First-principles data

When a single Mo adatom on monolayer MoTe2 is calculated with r²SCAN+rVV10 (remark: functionals disagree on its spin), the shortest adatom–Te bond length at the saddle point of the hop with the lowest activation energy is 2.92 Å, the height above the topmost atom of the clean surface at the saddle point of the lowest-barrier hop is 2.30 Å, the Bader charge at the transition state for the most favourable hop is 0.29 e and the magnitude of the adatom's Hirshfeld magnetic moment (spin only) at the easiest hop's transition state is 5.00 Bohr magnetons.